Calculations on Mg4BeSi5F30 in P1 with r²SCAN yield a formation energy of -3.54 eV per atom.